Within r²SCAN, ZnInPS [R3m] (on the lattice of ZnGaPS) is found to have a lowest optical phonon at the zone centre (negative if imaginary) of 41.40 cm⁻¹, a mean electronic relative permittivity of 7.149 and a long-wavelength refractive index (mean over directions) of 2.674.

CaLuNi₂As₂ [P-3m1] was studied in PET-OMat-S (machine-learned potential), where its lowest optical phonon at the zone centre (negative if imaginary) equals 82.79 cm⁻¹.

Within r2SCAN+D3(BJ), Zr₃SeTe₅ [P3m1] (+1.6% biaxial strain in the (0001) plane, other dimensions held) is found to have a lowest optical phonon at the zone centre (negative if imaginary) of 18.69 cm⁻¹.

Within PBEsol, Be₂Cd₂HgS₅ [R3m] is found to have a lowest optical phonon at the zone centre (negative if imaginary) of 19.07 cm⁻¹.

CaRuO3 [Cmcm] was studied in r²SCAN, where its lowest optical phonon at the zone centre (negative if imaginary) equals 91.58 cm⁻¹, its mean linear thermal expansion coefficient at 300 K equals 8.427 10⁻⁶/K and its mean Grüneisen parameter at 300 K equals 1.500.

TiRhNiCu [Pmmm] was studied in MACE-MPA-0 (machine-learned potential), where its lowest optical phonon at the zone centre (negative if imaginary) equals 157.6 cm⁻¹.

HfRuCoAl [F-43m] was studied in LDA, where its lowest optical phonon at the zone centre (negative if imaginary) equals 205.1 cm⁻¹.

BaSnF6 [Cmme] was studied in HSE06, where its lowest optical phonon at the zone centre (negative if imaginary) equals -59.10 cm⁻¹.

ordered In₀.₅Ga₀.₅P₀.₅As₀.₅ [R3m] (-4.5% biaxial strain in the (0001) plane) was studied in LDA, where its lowest optical phonon at the zone centre (negative if imaginary) equals 37.81 cm⁻¹.

Within PBEsol, CsHgSb [R3m] is found to have a lowest optical phonon at the zone centre (negative if imaginary) of 37.50 cm⁻¹.

beta-Sn [I4₁/amd] (-0.8% biaxial strain in the (100) plane) was studied in HSE06, where its lowest optical phonon at the zone centre (negative if imaginary) equals 46.76 cm⁻¹.

Within PBEsol, Ca2HgGe [Fm-3m] is found to have a lowest optical phonon at the zone centre (negative if imaginary) of 67.33 cm⁻¹.

Within r2SCAN+rVV10, Hf2S3 [R-3m] is found to have a lowest optical phonon at the zone centre (negative if imaginary) of 76.29 cm⁻¹.

Within HSEsol, CaReF₆ [R-3] is found to have a lowest optical phonon at the zone centre (negative if imaginary) of 35.59 cm⁻¹.

ordered Si₁.₅Ge₀.₅C₃ [Cm] (-1.5% biaxial strain in the (100) plane) was studied in HSE06, where its lowest optical phonon at the zone centre (negative if imaginary) equals 172.2 cm⁻¹.

Within PET-MAD-S 1.6 (machine-learned potential), BeHg₂Zn₂Te₅ [R3m] is found to have a lowest optical phonon at the zone centre (negative if imaginary) of 19.52 cm⁻¹.

Within r²SCAN, Sr₃Ca₃SnS₈ [R-3m] (+1.5% uniaxial strain along [11-20]) is found to have a lowest optical phonon at the zone centre (negative if imaginary) of 74.54 cm⁻¹, a mean electronic relative permittivity of 4.495 and a long-wavelength refractive index (mean over directions) of 2.120.

Within HSE06, CoZn3 [I4/mmm] (remark: doubtful: a missing or small moment may come from starting with too little spin, or none) is found to have a lowest optical phonon at the zone centre (negative if imaginary) of 134.1 cm⁻¹.

Within LDA, VGaRu₂ [P4/mmm] is found to have a lowest optical phonon at the zone centre (negative if imaginary) of 121.7 cm⁻¹.

Ag₃Si₂ [R-3m] (on the lattice of Cu3Si2) was studied in r²SCAN, where its lowest optical phonon at the zone centre (negative if imaginary) equals 95.22 cm⁻¹.

SrCaRh₂Zn [Imm2] was studied in r²SCAN, where its lowest optical phonon at the zone centre (negative if imaginary) equals 77.61 cm⁻¹.

Within PET-MAD-S 1.6 (machine-learned potential), K₂Li₄BiSb [Pmm2] is found to have a lowest optical phonon at the zone centre (negative if imaginary) of 68.27 cm⁻¹.

ordered MgZr₀.₅Ti₀.₅ [P4mm] was studied in HSE06, where its lowest optical phonon at the zone centre (negative if imaginary) equals 119.4 cm⁻¹.

Within PBEsol, Mg₂SiO₄ [Cmc2₁] (-1.2% biaxial strain in the (001) plane) is found to have a lowest optical phonon at the zone centre (negative if imaginary) of 103.3 cm⁻¹, a mean electronic relative permittivity of 3.303 and a long-wavelength refractive index (mean over directions) of 1.817. As measured, unstrained Mg2SiO4 (forsterite) has a refractive index of 1.67 (at 589 nm, single value for birefringent crystal).